| Formula | System | Functional | Energy to create a vacancy of the most electronegative constituent [eV] | net magnetic moment of the vacancy supercell relative to the pristine supercell [Bohr magnetons] |
|---|---|---|---|---|
| CsCl-type CaPd | neutral missing Pd atom (v_Pd) | DFT (r2SCAN) | 1.09 | 0.00 |